{"formula": "BaGeSrZn", "sg": "F-43m, cubic", "xc": "DFT-r2SCAN", "mean Bader basin volume (Ba) [Å³]": 28.5, "mean Bader basin volume (Sr) [Å³]": 21.7, "mean Bader basin volume (Zn) [Å³]": 31.3, "mean Bader basin volume (Ge) [Å³]": 42.0}
{"formula": "AgBaCa", "sg": "I4mm, tetragonal", "xc": "DFT-r2SCAN", "mean Bader basin volume (Ba) [Å³]": 36.5, "mean Bader basin volume (Ca) [Å³]": 29.7, "mean Bader basin volume (Ag) [Å³]": 43.9}
{"formula": "Cl5PuSn", "sg": "P21/m, monoclinic", "xc": "r2SCAN+rVV10", "mean Bader basin volume (Pu) [Å³]": 19.9, "mean Bader basin volume (Sn) [Å³]": 22.0, "mean Bader basin volume (Cl) [Å³]": 29.3}
{"formula": "BaGa3Mg9", "sg": "C2/m, monoclinic", "xc": "DFT-r2SCAN", "mean Bader basin volume (Ba) [Å³]": 29.5, "mean Bader basin volume (Mg) [Å³]": 12.9, "mean Bader basin volume (Ga) [Å³]": 46.3}
{"formula": "S8Ta5", "sg": "P63/mmc, hexagonal", "xc": "DFT-r2SCAN", "mean Bader basin volume (Ta) [Å³]": 13.3, "mean Bader basin volume (S) [Å³]": 21.6}
{"formula": "Ga6PdY2", "sg": "Fm-3m, cubic", "xc": "DFT-r2SCAN", "mean Bader basin volume (Y) [Å³]": 16.3, "mean Bader basin volume (Pd) [Å³]": 20.0, "mean Bader basin volume (Ga) [Å³]": 19.2}
{"formula": "O7P2Ta", "sg": "Pa-3, cubic", "xc": "DFT-r2SCAN", "mean Bader basin volume (Ta) [Å³]": 10.6, "mean Bader basin volume (P) [Å³]": 2.7, "mean Bader basin volume (O) [Å³]": 17.2}
{"formula": "CuNi2Sc", "sg": "P4/mmm, tetragonal", "xc": "DFT-r2SCAN", "mean Bader basin volume (Sc) [Å³]": 9.4, "mean Bader basin volume (Ni) [Å³]": 14.0, "mean Bader basin volume (Cu) [Å³]": 13.5}
{"formula": "Sr6N3H2Br", "sg": "P-3m1", "xc": "DFT-r2SCAN", "mean Bader basin volume (Sr) [Å³]": 19.9, "mean Bader basin volume (N) [Å³]": 22.2, "mean Bader basin volume (H) [Å³]": 17.5, "mean Bader basin volume (Br) [Å³]": 35.3}
{"formula": "Li2RhF6", "sg": "P42/mnm", "xc": "DFT-r2SCAN", "mean Bader basin volume (Li) [Å³]": 2.9, "mean Bader basin volume (Rh) [Å³]": 10.4, "mean Bader basin volume (F) [Å³]": 13.3}
{"formula": "BiCa4Si", "sg": "C2/c, monoclinic", "xc": "DFT-r2SCAN", "mean Bader basin volume (Ca) [Å³]": 21.0, "mean Bader basin volume (Si) [Å³]": 44.7, "mean Bader basin volume (Bi) [Å³]": 63.0}
{"formula": "Rb3Pu2ZrSe6", "sg": "C2/m", "xc": "r2SCAN+rVV10", "mean Bader basin volume (Rb) [Å³]": 28.1, "mean Bader basin volume (Pu) [Å³]": 22.3, "mean Bader basin volume (Zr) [Å³]": 14.6, "mean Bader basin volume (Se) [Å³]": 36.4}